First-principles data

Within DFT-LDA, a (110)-oriented surface of beta-PtAl (4.3 Å slab) is found to have a specific surface energy of 1.59 J m-2.